ωB97X-D3(BJ) predicts that the association complex formed by NbBr₅ and Al(CH₃)₂Cl in the gas phase before they exchange ligands to yield NbBr₄Cl and Al(CH₃)₂Br (multiplicity = 1) has a Al-Br distance (bond that the reaction forms) of 2.65 Å and a Al-Br Mayer bond order (bond that the reaction forms) of 0.35. PBE0-D3(BJ) predicts that gaseous AlBrI2 has a Al-Br distance (centre to ligand) of 2.231 Å, a Al-I distance (centre to ligand) of 2.447 Å, an intrinsic atomic orbital charge on the central Al of 0.59 e and a Bader charge on the central Al of 2.21 e.